Compound, Space group, Functional, Result, experiment
SrPaUS6, P-31c, r²SCAN+rVV10, electron mass m* in the basal (ab) plane 14 mₑ; electron effective mass along c 15 mₑ, -
triclinic C19H15NO2S, P-1, r²SCAN+rVV10, electron effective mass along an axis tilted 11 degrees from [11−1] 7.0 mₑ; electron effective mass along an axis tilted 10 degrees from [011] 12 mₑ; electron effective mass in a direction tilted 25 degrees from the a axis 18 mₑ, -
monoclinic Y2Te3, C2/c, r²SCAN+rVV10, electron effective mass along an axis tilted 2 degrees from [101] 0.24 mₑ; b-axis electron effective mass 0.26 mₑ; effective mass of electrons in the [10−1] direction 0.93 mₑ, -
monoclinic BiGaZrO5, C2/c, r2SCAN, electron effective mass along an axis tilted 3 degrees from [101] 0.57 mₑ; electron effective mass along an axis tilted 2 degrees from [10−1] 1.6 mₑ; b-axis electron effective mass 2.1 mₑ, -
rhombohedral Ra3Mn2RuO9, R3m, r²SCAN+U, electron mass m* in the basal (ab) plane 32 mₑ, -
monoclinic HgReO4Cl, C2/m, r²SCAN+rVV10, me* (4° from a*) 1.8 mₑ; me* (4° from [001]) 2.5 mₑ; b-axis electron effective mass 8.2 mₑ, -
hexagonal Ca2V3O8, P63, r²SCAN+U, electron mass m* in the basal (ab) plane 7.7 mₑ, -
trigonal ScInIrO6, P-31c, r2SCAN, electron mass m* in the basal (ab) plane 3.4 mₑ; electron effective mass along c 3.0 mₑ, -
(C6H10N2)Cl2, P-1, r²SCAN+rVV10, electron effective mass in a direction tilted 10 degrees from the a axis 1.5 mₑ; effective electron mass at 17° to the b* axis 3.8 mₑ; effective mass of electrons at an angle of 4° to the normal of the ab plane 16 mₑ, -
monoclinic Li3LaY2Te6, C2/m, r²SCAN+rVV10, effective mass of electrons at an angle of 4° to the normal of the ab plane 0.48 mₑ; effective mass of electrons in the plane perpendicular to that direction 0.41 mₑ, -
monoclinic Cs2GeO3, P21/c, r2SCAN, b-axis electron effective mass 0.42 mₑ; electron effective mass along an axis tilted 28 degrees from [101] 0.43 mₑ; electron effective mass along an axis tilted 20 degrees from [10−1] 0.44 mₑ, -
hexagonal AgI, P63mc, r²SCAN+rVV10, electron mass m* in the basal (ab) plane 0.30 mₑ; electron effective mass along c 0.20 mₑ, AgI (phase not stated): electron mass = 0.53 m_e (weighted average over directions)